DFT results

| formula | case | method | remark | result |
|---|---|---|---|---|
| a-O60Sn20Zn20 | Y_Sn defect, average over sites | r2SCAN meta-GGA | the same calculation in HSE06 failed its lab check; a learned potential made the glass | transition level above valence band (0/-1) 0.20 eV |
| a-ZrO2-TiO2 (molar ratio 60:40) | - | r2SCAN+rVV10 | a learned potential made the glass | harmonic heat capacity (500 K) 0.627 J/(g K); harmonic heat capacity (600 K) 0.649 J/(g K) |
| a-C75H15Si10 (2.399 g/cc) | - | r2SCAN+rVV10 | a learned potential made the glass | Young's modulus 250.258 GPa; mean coordination 3.434; mean bond length 1.594 Å; formation energy 0.423 eV/atom; pressure 3.347 GPa |
| a-O66.67Si33.33 | Si_O defect, average over sites | HSE06 hybrid DFT | this method missed its lab check; a learned potential made the glass; HSE06 spreads holes too much in silica | vertical level above valence band (charge 0 to +1) 2.20 eV; vertical level below conduction band (charge 0 to +1) 5.29 eV; vertical level above valence band (charge -1 to 0) 4.46 eV; vertical level below conduction band (charge -1 to 0) 3.03 eV; vertical level above valence band (charge -2 to -1) 5.49 eV; vertical level below conduction band (charge -2 to -1) 2.00 eV |